the reaction Ta(CH3NCH2)(N(CH3)2)4* → Ta(N(CH3)2)4* + CH3NCH2* on Al-terminated Al3Ta(110) by RPBE//rev-vdW-DF2 -> forward barrier E_a,fwd, referenced to the adsorbed reactant 0.48 eV